DFT results

crystal  symmetry  method  result
K3LaEr2Se6  C2/m  r2SCAN+rVV10  K 3p PDOS per atom integrated over occupied states 6.0; occupied K 3p band center relative to the valence band maximum -13.05 eV; La 5d PDOS per atom integrated over occupied states 1.8; La 4f PDOS per atom integrated over occupied states 0.2; occupied La 4f band center relative to the valence band maximum -0.86 eV; Er 5d PDOS per atom integrated over occupied states 1.8
C3H12N12O2  P-1  r2SCAN+rVV10  C 2p PDOS per atom integrated over occupied states 2.3; occupied C 2p band center relative to the valence band maximum -5.74 eV; H 1s PDOS per atom integrated over occupied states 0.5; occupied H 1s band center relative to the valence band maximum -6.43 eV; O 2p PDOS per atom integrated over occupied states 4.5; occupied O 2p band center relative to the valence band maximum -3.06 eV
C9H13NO4  Cc  r2SCAN+rVV10  N 2p PDOS per atom integrated over occupied states 3.9; occupied N 2p band center relative to the valence band maximum -7.61 eV
RbRaVS4  P2_1/m  r2SCAN+rVV10  Rb 4p PDOS per atom integrated over occupied states 6.0; occupied Rb 4p band center relative to the valence band maximum -9.88 eV; V 3d PDOS per atom integrated over occupied states 3.7; occupied V 3d band center relative to the valence band maximum -2.24 eV; S 3p PDOS per atom integrated over occupied states 4.8; occupied S 3p band center relative to the valence band maximum -1.71 eV
ZrMn4Si2  P4_2/mnm  DFT (r2SCAN)  Zr 4d PDOS per atom integrated over occupied states 3.2; band center ε_4d − EF of occupied Zr states -2.30 eV; Mn 3d PDOS per atom integrated over occupied states 5.8; band center ε_3d − EF of occupied Mn states -2.64 eV; Si 3p PDOS per atom integrated over occupied states 3.3; band center ε_3p − EF of occupied Si states -3.61 eV
La2NbIr4Si3  P-4m2  DFT (r2SCAN)  La 5d PDOS per atom integrated over occupied states 2.2; band center ε_5d − EF of occupied La states -2.79 eV; La 4f PDOS per atom integrated over occupied states 0.2; band center ε_4f − EF of occupied La states -2.17 eV; Nb 4d PDOS per atom integrated over occupied states 4.2; band center ε_4d − EF of occupied Nb states -2.87 eV
Cu2ZnTe3  Cc  r2SCAN+rVV10  Te 5p PDOS per atom integrated over occupied states 4.7; band center ε_5p − EF of occupied Te states -2.68 eV
AuIBr  P-1  r2SCAN+rVV10  Au 5d PDOS per atom integrated over occupied states 9.5; band center ε_5d − EF of occupied Au states -3.91 eV; I 5p PDOS per atom integrated over occupied states 5.1; band center ε_5p − EF of occupied I states -3.14 eV; Br 4p PDOS per atom integrated over occupied states 5.4; band center ε_4p − EF of occupied Br states -3.16 eV